First-principles data

At the HSE06 level, ZnGaBi (F-43m) shows a theoretical HOMO-LUMO gap of 0.016 eV.